{"formula": "atomic hydrogen bound to Ru(0001) in the presence of 1.9 preadsorbed acac ligands per nm²", "case": "1.59 nm² cell, acac: acetylacetonate", "xc": "rev-vdW-DF2", "shortest bond from adsorbate H to surface Ru [Å]": 1.90}
{"formula": "AlHMe2 adsorbed on bare RuAl(110)", "case": "non-dissociative adsorption, θ = 1.00 nm⁻²", "xc": "vdW-DF2", "remark": "partly dissociated, with a bond stretched by over 18%; at best metastable, as a reacted form is lower in r2SCAN+rVV10", "shortest bond from adsorbate H to surface Ru [Å]": 1.72}